Simulation summary

When CaZrPd₄P₄ (C2/m, no. 12) is calculated with SevenNet-0 (machine-learned potential) (remark: doubtful: it relaxed to a cell whose proportions differ from the given one's by over 8%), the bulk modulus B0 is 119 GPa. When LaBi2ScO6 (R3) is calculated with PET-OMat-S (machine-learned potential), the bulk modulus B0 is 78 GPa.